Computed values

According to HSE06, a Feᵢ center in zincblende AlP (each chemical potential set to the energy per atom of the pure element) (remark: a lower state may be missing; a hybrid suits this metal reservoir poorly; not checked against measurements) has a formation energy with Fermi level in mid gap of 1.35 eV, a most stable charge with Fermi level in mid gap of 1 e, a formation energy with Fermi level at valence band top (charge +2) of -0.45 eV, a formation energy with Fermi level at valence band top (charge +1) of 0.21 eV and a formation energy with Fermi level at valence band top (charge 0) of 2.29 eV. According to ωB97M-V//r2SCAN+rVV10, the reaction In(py)* + pyridine(g) → In(py)2* (py = pyridine) at a top In atom (originally bonded to 6 F) on InF₃(01-12) (1.17 nm² surface cell) (remark: not checked against measurements; a state may be metastable; crowded by its periodic images) has a reaction energy of the ligand's uptake of -0.76 eV.